Compound & System & Functional & Remark & Result \\
\hline
p(2×2) asymmetric-dimer structure of clean Si(100) & Si2H6 adsorbed, 1.18 nm² cell & HSE06-D3(BJ)//r2SCAN+rVV10 & not checked against measurements & E_ads of the molecule (negative = bound) -0.84 eV \\
H abstraction from NH₃* to give NH₂* and H* on Mo(110) bearing 1.1 PhEt per nm² & 1.75 nm² cell, PhEt: ethylbenzene & RPBE//rev-vdW-DF2 & the clean surface's cell may differ in width & transition-state destabilisation relative to the clean surface, both energies referenced to the gas (positive = less stable) 0.09 eV \\
chlorinated monoclinic HfO2(-111), with 9.2 Cl per nm² & reaction Hf* + 4 Cl* + 2 N2H4(g) → Hf vacancy + HfCl4(N2H4)2(g) at a top Hf atom (originally bonded to 4 O and 3 Cl), 1.31 nm² cell & HSE06-D3(BJ)//r2SCAN+rVV10 & not checked against measurements; includes the strain of a crowded layer; may include a rearrangement of the surface & overall reaction energy, normalized per atom removed -0.30 eV \\
InGaZnO₄ (amorphous) & O atom (bonded to 3 Ga; 3.83 Å from the defect) at an O vacancy (charge +2; the missing O was bonded to 1 In and 2 Ga; nearest metals Ga at 1.9 Å, Ga at 2.2 Å, In at 2.3 Å, Zn at 2.8 Å and Zn at 2.9 Å) & r2SCAN meta-GGA & not checked against measurements; a learned potential made the glass; without the cell's charged background, about 0.2 eV higher per unit of positive charge; with the core hole its sign may differ & initial-state contribution to the O 1s binding energy shift from the average over O atoms in the defect-free film -0.10 eV; initial-state ΔBE(O 1s) vs. the same atom without the defect -0.18 eV \\